According to MACE-MPA-0 (machine-learned potential), PtSr$_2$O$_2$S$_2$ (space group I4/mmm, #139) has a lowest ω$_{opt}$(Γ) (< 0 if imaginary) of -228.8 cm^-1.

At the LDA level, Ta3VO10 (space group Pm) (remark: doubtful) shows a conduction-band effective mass of 1.66 m_0.